DFT results

compound & space group & case & theory & remark & result \\
\hline
LiCdPO4 & Pna21 & - & DFT-r2SCAN & - & stiffness matrix element C44 28.7 GPa; stiffness matrix element C55 35.5 GPa; stiffness matrix element C66 38.0 GPa \\
Nb₅Sb₄ & I4/m & antimony 3d5/2 core state & DFT-HSE06 & - & binding energy with respect to E_F 524.89 eV \\
Mn₃GaVSe₈ & R3m & - & DFT-r2SCAN & - & E_form -0.75 eV atom⁻¹ \\
ScSe₂ & C2/m & at T = 300 K & DFT-r2SCAN & - & phonon thermal conductivity along the a axis 4.8 W/m-K; b-direction phonon thermal conductivity k_ph 4.3 W/m-K; lattice thermal conductivity along the c axis 5.4 W/m-K \\
CdAlSbS & R3m & electrons & r2SCAN + spin-orbit coupling & The undoped crystal's own electrons and holes change the coefficient by 10 μV/K or more up to 10¹⁸ per cm³ at 900 K, and the second set's often at heavier doping and lower temperature too. Those values hang on the gap, and on giving electrons and holes the same relaxation time. r2SCAN usually makes a gap too narrow. HSE06 gives these bands a gap of 0.83 eV & thermoelectric power at 900 K and a carrier density of 1e+18 cm⁻³ -227 μV K⁻¹; thermoelectric power at 900 K and a carrier density of 1e+19 cm⁻³ -230 μV K⁻¹; thermoelectric power at 900 K and a carrier density of 1e+20 cm⁻³ -89 μV K⁻¹ \\
Sr3LaNb3O12 & R3 & - & DFT-r2SCAN & - & ordinary index of refraction n_o (E ⊥ c) 2.185; n_c 2.003 \\
CuIn₃P₂Te₂ & P4̄m2 & p-type transport & HSE06 + spin-orbit coupling & - & thermoelectric power at 300 K and a carrier density of 1e+18 cm⁻³ 350 μV K⁻¹; thermoelectric power at 300 K and a carrier density of 1e+19 cm⁻³ 182 μV K⁻¹; thermoelectric power at 300 K and a carrier density of 1e+20 cm⁻³ 95 μV K⁻¹; thermoelectric power at 300 K and a carrier density of 1e+21 cm⁻³ 42 μV K⁻¹ \\
2H-WTe₂ & - & - & r2SCAN+rVV10 and r2SCAN & - & dominant Raman mode frequency 184 1/cm; % of total integrated Raman intensity in the dominant peak 93; Raman scattering efficiency S of the strongest mode 6300 ×10⁻⁹ per cm per sr; Raman efficiency (total) 6800 ×10⁻⁹ per cm per sr; average high-frequency dielectric constant ε_∞ 14.43 \\
Zr₂NiRuBi₂ & I4̄2d & at T = 300 K & DFT-r2SCAN & - & phonon thermal conductivity along the a axis 10 W/m-K; b-direction phonon thermal conductivity k_ph 10 W/m-K; lattice thermal conductivity along the c axis 9.5 W/m-K \\
Ti3O3N2 & Cmcm & electrons & HSE06 + spin-orbit coupling & - & highest power factor normalised by the relaxation time at 300 K with a Seebeck coefficient of magnitude no less than 100 microvolts per K 11 ×10¹⁰ W/(m K² s) \\
CrF₃ & R3̄c & - & PBEsol+U & - & wavenumber of the most intense infrared band 519 1/cm; integrated intensity of the strongest infrared absorption band 984 km/mol; total IR intensity 1766 km/mol; highest infrared-active longitudinal optical mode frequency 694 1/cm \\
Zr5Sn3P & P63/mcm & - & DFT-r2SCAN & without LO-TO splitting & ω_max(Γ) 380 1/cm \\
NiMnTeO₆ & P4₂nm & - & r2SCAN+U & - & volume 10.3 Å^3/atom \\
AgGaP₂S₆ & C2 & - & r2SCAN and r2SCAN+rVV10 & - & largest electro-optic tensor element r_ij 0.72 pm/V; largest EO figure of merit n³r 15.1 pm/V; maximum electro-optic figure of merit n³r/ε (ε along the field) 1.02 pm/V \\
CaPd5Si2 & Immm & - & DFT-r2SCAN & - & temperature coefficient of resistance (TCR) at 300 K 0.36 % per K; volume resistivity at 77 K 3.1 μΩ·cm; resistivity of a 8 nm nanowire along the most favorable of the three axes at 300 K 15 μΩ·cm; current-weighted electron mean free path at 300 K 10 nm; Drude scattering time τ at 300 K 14 fs; κ_el at 300 K from the Wiedemann–Franz relation 42 W/m-K \\
Hf₃Cu₄Ge₂ & P6̄2m & - & PBEsol + spin-orbit coupling & - & temperature coefficient of resistance (TCR) at 300 K 0.36 % per K; volume resistivity at 77 K 11 μΩ·cm; resistivity of a 8 nm nanowire along the most favorable of the three axes at 300 K 95 μΩ·cm; current-weighted electron mean free path at 300 K 5.3 nm; Drude scattering time τ at 300 K 15 fs; κ_el at 300 K from the Wiedemann–Franz relation 11 W/m-K \\
CuAsS₂ & Pnma & electrons as charge carriers & HSE06 + spin-orbit coupling & - & thermoelectric power at 300 K and a carrier density of 1e+18 cm⁻³ -592 μV K⁻¹; thermoelectric power at 300 K and a carrier density of 1e+19 cm⁻³ -395 μV K⁻¹; thermoelectric power at 300 K and a carrier density of 1e+20 cm⁻³ -204 μV K⁻¹; thermoelectric power at 300 K and a carrier density of 1e+21 cm⁻³ -32 μV K⁻¹ \\
Nd₂Pt₂O₇ & Fd3̄m & at T = 600 K & DFT-r2SCAN & - & median mean free path of heat-carrying phonons 68 nm; median v_g of heat-carrying phonons 2.9 km/s; median lifetime of heat-carrying phonons 24 ps \\
NaMnCl₃ & R3̄ & - & r2SCAN+U & - & √⟨u_c²⟩ of Na at 298 K 0.156 angstrom; rms displacement of Na perpendicular to c at 298 K 0.154 angstrom; √⟨u_c²⟩ of Mn at 298 K 0.134 angstrom; rms displacement of Mn perpendicular to c at 298 K 0.123 angstrom; √⟨u_c²⟩ of Cl at 298 K 0.144 angstrom; rms displacement of Cl perpendicular to c at 298 K 0.138 angstrom \\
Cu₂CdSiTe₂Se₂ & Fmm2 & - & r2SCAN + spin-orbit coupling & The undoped crystal's own electrons and holes change the coefficient by 10 μV/K or more up to 10¹⁸ per cm³ at 600 K and up to 10¹⁹ at 900 K, and the second set's often at heavier doping and lower temperature too. Those values, of which some even have their sign reversed, hang on the gap, and on giving electrons and holes the same relaxation time. r2SCAN usually makes a gap too narrow. HSE06 gives these bands a gap of 1.08 eV & intrinsic conductivity normalised by the relaxation time τ at 300 K 4.2e-05 ×10¹⁸ per Ω m s; intrinsic conductivity normalised by the relaxation time τ at 600 K 0.023 ×10¹⁸ per Ω m s; intrinsic conductivity normalised by the relaxation time τ at 900 K 0.26 ×10¹⁸ per Ω m s \\
CaCrO₄ & Cmcm & electrons as charge carriers & HSE06 + spin-orbit coupling & - & thermoelectric power at 600 K and a carrier density of 1e+18 cm⁻³ -831 μV K⁻¹; thermoelectric power at 600 K and a carrier density of 1e+19 cm⁻³ -633 μV K⁻¹; thermoelectric power at 600 K and a carrier density of 1e+20 cm⁻³ -435 μV K⁻¹; thermoelectric power at 600 K and a carrier density of 1e+21 cm⁻³ -242 μV K⁻¹ \\
Ag₂CuSbS₄ & I4̄2m & p-type transport & r2SCAN + spin-orbit coupling & The undoped crystal's own electrons and holes change the coefficient by 10 μV/K or more up to 10¹⁹ per cm³ at 300 K, up to 10²⁰ at 600 K and up to 10²⁰ at 900 K, and the second set's often at heavier doping and lower temperature too. Those values, of which some even have their sign reversed, hang on the gap, and on giving electrons and holes the same relaxation time. r2SCAN usually makes a gap too narrow. HSE06 gives these bands a gap of 0.68 eV & thermoelectric power at 600 K and a carrier density of 1e+18 cm⁻³ -52 μV K⁻¹; thermoelectric power at 600 K and a carrier density of 1e+19 cm⁻³ 17 μV K⁻¹; thermoelectric power at 600 K and a carrier density of 1e+20 cm⁻³ 236 μV K⁻¹; thermoelectric power at 600 K and a carrier density of 1e+21 cm⁻³ 135 μV K⁻¹ \\
CuAlCOCl4 & P-1 & - & r2SCAN and r2SCAN+rVV10 & - & highest infrared-active longitudinal optical mode frequency 2177 1/cm \\
SrCa₂SbN & P4/mmm & electrons as charge carriers & r2SCAN + spin-orbit coupling & The undoped crystal's own electrons and holes change the coefficient by 10 μV/K or more up to 10¹⁸ per cm³ at 600 K and up to 10¹⁹ at 900 K, and the second set's often at heavier doping and lower temperature too. Those values hang on the gap, and on giving electrons and holes the same relaxation time. r2SCAN usually makes a gap too narrow. HSE06 gives these bands a gap of 0.87 eV & thermoelectric power at 900 K and a carrier density of 1e+18 cm⁻³ -182 μV K⁻¹; thermoelectric power at 900 K and a carrier density of 1e+19 cm⁻³ -340 μV K⁻¹; thermoelectric power at 900 K and a carrier density of 1e+20 cm⁻³ -179 μV K⁻¹; thermoelectric power at 900 K and a carrier density of 1e+21 cm⁻³ -62 μV K⁻¹ \\